gas-phase dissociation Rh(Me-amd)(CO) → Rh(CO) + Me-amd, Me-amd: N,N'-dimethylacetamidinato by PBE0-D3(BJ)//ωB97X-D3(BJ) (remark: not checked against measurements) -> bond dissociation energy at 0 K 3.10 eV
Si(CH3)3(OH)* → Si(CH3)2(OH)* + CH3* on Ru(0001) by non-spin-polarized r²SCAN+rVV10//rev-vdW-DF2 in VASP (remark: the same calculation in rev-vdW-DF2 missed its lab check; these minima needn't be the lowest) -> Ea,fwd (from the adjacent pre-TS minimum) 0.764 eV, reverse barrier height measured from the first local minimum past the saddle point 1.205 eV
a-InGaZnO4 (cooling rate 3 K/ps), metal with a share of the trapped electrons at interstitial H (charge -1; with two electrons trapped on metals) by r²SCAN ΔSCF (remark: not checked against measurements; a learned potential made the glass; without the cell's charged background, about 0.2 eV higher per unit of positive charge; some sites may ionize in a larger cell; some sites aren't minima in HSE06; most sites include a lasting rearrangement of the glass; most sites are probably less stable than at charge +1) -> In 3d binding energy minus its mean value in the defect-free film (averaged over 28 In sites) -0.47 eV, min. ΔBE(In 3d) (28 In sites, vs. mean In BE of the defect-free film) -1.22 eV, ΔBE(In 3d) relative to the In mean in the defect-free film (max of 28 In sites) -0.05 eV, avg. ΔBE(In 3d) (6 sites bonded to 3 O, vs. mean In BE of the defect-free film) -0.50 eV, avg. ΔBE(In 3d) (16 sites bonded to 4 O, vs. mean In BE of the defect-free film) -0.42 eV, avg. ΔBE(In 3d) (6 sites bonded to 5 O, vs. mean In BE of the defect-free film) -0.57 eV
the gas-phase reaction Sb(NCO)3 → Sb(NCO)2 + NCO by a collision-limit estimate on ωB97M-V//PBE0-D3(BJ) (remark: not checked against measurements) -> log10 k∞ (s⁻¹), upper bound, 200 °C -17.8, log10 k∞ (s⁻¹), upper bound, 300 °C -11.5, log10 k∞ (s⁻¹), upper bound, 400 °C -7.0
amorphous-phase HfO2, θ(F) = 6.7 nm⁻², ligand transfer F* + Zn(C2H5)2 → C2H5* + ZnF(C2H5), which hands C2H5 to a top Hf atom (originally bonded to 5 F and 1 O), 1.19 nm² cell by r²SCAN+rVV10 (remark: one patch of a glass that a learned potential made; the surface is metastable, as it has a lower form) -> bond length of the newly formed C–Hf bond in the product state 2.19 Å
yttrium-doped wurtzite Al0.75Sc0.25N (8.33% of cation sites), stress-free, one quasi-random Al32Sc12Y4N48 cell by r²SCAN+rVV10 -> crystallographic density 3.579 g cm⁻³, effective polar phonon frequency perpendicular to c 593 cm-1, effective polar phonon frequency along c 476 cm-1
non-crystalline SiO2 with 4.1 surface OH groups per square nanometer, reaction O-H* + RuCp2 → O-Ru(C5H5)* + CpH (RuCp2 = bis(cyclopentadienyl)ruthenium) at a full inhibitor layer of acetic acid (bound by AcOH + OH* → C2H3O2* + H2O; 3.4 per nm²), 1.45 nm² cell by rev-vdW-DF2//r²SCAN+rVV10 (remark: not checked against measurements; an unconfirmed saddle; one patch of a glass that a learned potential made; the slab has a lower form) -> transition-state energy referenced to the reactants at infinite separation 2.66 eV, activation energy from the adsorbed state 3.25 eV, change in transition-state energy on inhibition, inhibited minus uninhibited, most favourable site on each surface 2.01 eV
clean W(110) surface, methoxo(methyl)bis(methylcyclopentadienyl)hafnium adsorbed on a full inhibitor layer of bis(dimethylamino)dimethylsilane (bound by SiMe2(NMe2)2 → SiC4H12N* + C2H6N*; 1.3 per nm²), less one molecule per cell,, 1.48 nm² cell by transition-state theory on rev-vdW-DF2//r²SCAN+rVV10 (remark: not checked against measurements; with estimated vibrations) -> Arrhenius Ea for molecular desorption at 250 °C 1.64 eV, log10 of the molecular desorption rate constant in s⁻¹ at 150 °C 2.5, log10 of the molecular desorption rate constant in s⁻¹ at 250 °C 6.3, log10 of the molecular desorption rate constant in s⁻¹ at 350 °C 8.8
Cl-passivated Si(001)-(2×1), reaction GeH4(g) + Cl* → GeH3* + HCl(g) (exchange with a surface group; the two bonds swap partners) at a surface Si atom, 2.36 nm² cell by ωB97M-V//r²SCAN+rVV10 with a CCSD(T) cluster correction (remark: not checked against measurements) -> adsorption energy of the reactant before it reacts (negative values mean binding) -0.15 eV, reaction energy after desorption of the gaseous product, relative to the separated reactants 0.37 eV, energy of reaction from isolated reactants to adsorbed products, before any product desorbs 0.50 eV
Nb in Im-3m, freestanding 0.23 nm (110) film, 1 atomic layer, 300 K, current along [001] by PBEsol on rescaled r²SCAN geometries (remark: not checked against measurements) -> Sharvin conductance per width GSh/W at a Fermi-level offset of -0.2 eV 7.46 G₀/nm, Sharvin conductance per width GSh/W at a Fermi-level offset of -0.1 eV 7.71 G₀/nm, Sharvin conductance per width GSh/W at a Fermi-level offset of +0.1 eV 8.68 G₀/nm, Sharvin conductance per width GSh/W at a Fermi-level offset of +0.2 eV 8.78 G₀/nm
an isolated pair of neutral Cr and Nb atoms, lowest electronic state found, relative to the separate atoms by scalar-relativistic MP2 (remark: not checked against measurements; less sure, as one determinant describes the pair poorly) -> two-body interaction energy at 1.8 Å separation -1.019 eV
a free-standing (001) film of 6 cation layers cut from brookite (Pbca) TiO2, indexed on a 9.2 × 5.4 × 5.1 Å cell, with 2 HCl taken up on each face per 50 Å² cell by PBEsol on r²SCAN+rVV10 geometries (remark: not checked against measurements) -> surface energy per unit area (mean of both faces, relative to the crystal and free HCl at 0 K) 0.32 J m⁻², ΔE_ads per HCl vs. the bare slab (exothermic if negative) -1.119 eV
N on O's site in amorphous In-Ga-Zn oxide (In:Ga:Zn = 5:1:6), at an O site originally bonded to Zn at 1.91 Å, Zn at 1.93 Å, Zn at 1.94 Å, Zn at 1.98 Å by HSE06 hybrid DFT (remark: a learned potential made the glass; not checked against measurements, and a related check on crystals missed; a single hole may be bound too weakly; one site in one model) -> effective correlation energy U_eff 0.32 eV
gaseous AlMe2(CF3), name: dimethyl(trifluoromethyl)aluminium by r²SCAN-D4//ωB97X-D3(BJ) -> adiabatic ionisation potential (AIP) 9.13 eV
pair of neutral F and S atoms in vacuum, lowest electronic state found, relative to the separate atoms by scalar-relativistic LDA (remark: not checked against measurements) -> two-body interaction energy at 1.4 Å separation -4.240 eV
chlorine-on-oxygen substitutional defect in amorphous indium-gallium-zinc oxide (In:Ga:Zn molar ratio of 10:1:1), at an O site originally bonded to Ga at 1.86 Å, In at 2.18 Å, In at 2.24 Å, In at 2.28 Å, Fermi level at the conduction band minimum, against ½Cl2 and ½O2 by HISS (remark: a learned potential made the glass; not checked against measurements; one site in one model; includes a lasting rearrangement of the glass) -> energy required to form the defect in charge state +1 2.06 eV
Li8Pb3 in R-3m by r2SCAN meta-GGA -> a-axis length of the hexagonal cell 4.741 Å, hexagonal lattice constant c 32.046 Å
the gas-phase reaction IrCl(cod) → Ir(cod) + Cl, cod: 1,5-cyclooctadiene by a collision-limit estimate on r²SCAN-D4//PBE0-D3(BJ) (remark: not checked against measurements) -> log10 k∞ (s⁻¹), upper bound, 200 °C -33.6, log10 k∞ (s⁻¹), upper bound, 300 °C -24.8, log10 k∞ (s⁻¹), upper bound, 400 °C -18.5
cyclic C(CH3)CH2CH2CHCHCH adsorbed on the Mo(110) surface by RPBE//rev-vdW-DF2 (remark: the same calculation in rev-vdW-DF2 missed its lab check) -> adsorption energy E_ads (negative = bound) -0.74 eV, ΔE_form (ref. CH4(g) and H2(g)) 7.13 eV
clean C54-TiSi2(001), surface Si atom (bonded to 2 Si and 3 Ti, and to C of the adsorbate; 0.1 Å above the adsorbate-free surface's top heavy atom) beside intact adsorbed CO, coverage 0.64 per nm² by r²SCAN ΔSCF on r²SCAN+rVV10 geometries (remark: its lab check passed, but had no case like this; the thin slab distorts; the surface is metastable, as it has a lower form) -> Si 2p3/2 binding energy (referenced to the Fermi level, calibrated to one measured line) 99.28 eV, Si 2p3/2 core-level shift with respect to the substrate line 0.31 eV, Si 2p3/2 BE shift from the substrate line (initial-state part only) 0.29 eV, final-state (screening) contribution to the Si 2p3/2 binding energy shift from the substrate line 0.02 eV
reaction RhCp(CO)2* → Rh(cyclo[CCHCHCHCH])(CO)2* + H* on Rh(211) by rev-vdW-DF2 (remark: the barrier may be too low, as DFT didn't follow the whole path; it probably has a faster way to split) -> C-H separation at the saddle point for the dissociating bond 1.79 Å, magnitude of the imaginary vibrational wavenumber at the saddle point, slab kept rigid 451 cm-1, transition-state net Bader charge of the adsorbate -0.45 e, ZPE correction to the forward barrier -0.11 eV
aqueous cleavage of the Si-Si bond of SiH3-SiH3 (a cluster model of silicon) by two HF, 3 further explicit waters, etchant at 1 mol/L, its parts already together, direct path with no adduct by DLPNO-CCSD(T)/CBS//B3LYP-D4 plus ωB97M-V/SMD solvation (remark: this method missed its lab check) -> activation free energy at 25 °C (largest rise from the reactants or any earlier minimum) 130.4 kJ/mol, log10 of the pseudo-first-order Eyring rate constant per bond in s⁻¹ at 25 °C and 1 mol/L preassociated etchant -10.1
GaAs, molybdenum at an interstitial site, neutral, 1e20 defects/cm³, 300 K, relaxation-time approximation by r²SCAN + T-matrix and Boltzmann transport (remark: this method missed its lab check) -> phonon frequency f_50 at 50% of the accumulated κph 1.3 THz, cutoff phonon mean free path for 50% accumulation of κ_lat 280 nm
monoclinic ZrO2 in P21/c, interstitial C, charge +1, spin 1/2, about C1 symmetry, nucleus: O with 1 C at 1.40 Å and 3 Zr at 2.18 to 2.35 Å, 1.4 Å from the atom with the most spin by HSE06 hybrid DFT (remark: this charge is never the stable one) -> isotropic ¹⁷O hyperfine constant A_iso -11.8 MHz, ¹⁷O anisotropic hfi parameter (A∥ − a)/2 -14.6 MHz, ¹⁷O quadrupole coupling constant -6.65 MHz, ηQ 0.31, net spin within the atom's Voronoi cell 0.088 electrons, s-orbital spin population in the atom's PAW sphere 0.001 electrons